Calculated properties

We ran r²SCAN on LiY$_4$RhSi$_4$ in No. 11 and found that its ΔE$_f$ is -0.87 eV/atom.